Simulation summary

Q: What does transition-state theory on optB88-vdW//r²SCAN+rVV10 (no better than guessing on published processes) give for the initial uptake of bis(ethylcyclopentadienyl)ruthenium after the inhibitor (dimethylamino)trimethylsilane (100 Pa; a layer with a one-molecule gap in each cell wherever it stays) on bare Ru(0001) versus 4H-SiC(0001), with one H on each top Si atom (precursor at 10 Pa) (remark: r2SCAN+rVV10 missed its lab check on sticking probabilities; first steps on ideal surfaces, not a film's selectivity; this approach missed its lab check on selectivity; uptake on H-terminated SiC is rough; uptake on Ru(0001) may be too high)?
A: The log10 of the uptake rate on Ru(0001) over that on H-terminated SiC (150 °C) is 33.5, the log10 of the uptake rate on Ru(0001) over that on H-terminated SiC (250 °C) is 27.9 and the log10 of the uptake rate on Ru(0001) over that on H-terminated SiC (350 °C) is 24.1.